Rb2NiMnBr6 (P4/mbm) / r2SCAN+U+rVV10 / calculated band gap: 1.96 eV
SrMgP2Se6 (P-31c) / HSEsol / calculated band gap: 3.18 eV